Computed values

At the r2SCAN+rVV10 level, LiC5H3O4N2·H2O in P1 shows an E_exfol of 28.3 meV/Å^2, an energy per atom required to isolate a layer from the bulk of 85 meV atom⁻¹, a vacuum level shift ΔE_vac across the layer of 0.80 eV, an overall nucleus-to-nucleus thickness of the 2D sheet of 2.83 Å and a repeat distance per layer in the bulk of 3.04 Å. According to r2SCAN, the (103) surface of La4Sn2O in I4/mmm (ending in La over Sn) has a WF of 2.33 eV. According to r2SCAN, the (100) facet of LaRhO3 (lanthanum rhodate) in Pnma (2 O termination above La, from the bulk band edges) has an E_vac − E_CBM of 3.63 eV. According to HSE06, As_{Si}-Ga_{Si} in 4H-silicon carbide has an association energy ((As_{Si}–Ga_{Si})[0] formed from As_{Si}[+1] + Ga_{Si}[-1], positive = bound) of 0.46 eV. According to HSE06, the (100) facet of O8 Sr1 Te3 in P4_2/m (half a plane of O termination above O and 2 O, from the bulk band edges) has an E_vac − E_CBM of 4.41 eV. According to HSE06, the (110) facet of FeSi-type osmium monosilicide (Si termination above OsSi, from the bulk band edges) has an E_vac − E_CBM of 4.34 eV. At the HSE06 level, Zn_{Si} in α-silicon nitride (site 6c at 0.09 0.83 0.29) (remark: further charges may be stable) shows a FWHM at room temperature of the luminescence from electron capture by a centre of charge -1 of 0.70 eV. At the r2SCAN+rVV10 with HSE06 band edges level, F_{Te} in Ag2 Al2 Se3 Te1 in C2 (in the growth that favours it most) shows a formation energy (EF = Eg/2) of 1.97 eV. At the r2SCAN level, v_{Al}[0] in YAlO3 (yttrium orthoaluminate) in Pnma (Al-rich) shows a defect formation enthalpy ΔHf of 13.04 eV. According to r2SCAN with HSE06 band edges, N_{S} in Ag1 Cd1 Cu1 S4 Si1 in I-4 (remark: further charges may be stable) has an acceptor ionization energy (0/-1) of 0.77 eV and a (0/-1) defect level below the bottom of the conduction band of 1.35 eV. According to r2SCAN, the (112) facet of CuAu-ordered InGaP2 (P termination above InGa) has an out-of-plane displacement of outer phosphorus atoms (positive away from the slab centre) of 0.20 Å. At the r2SCAN with HSE06 band edges level, v_{O} in Li8 Nb7 O24 Ta1 in R3 (site 9b at 0.02 0.67 0.22, in the growth that favours it most) (remark: further charges may be stable) shows a formation energy at the VBM for charge state +2 of -5.50 eV and a formation energy at the VBM for charge state +1 of -1.51 eV.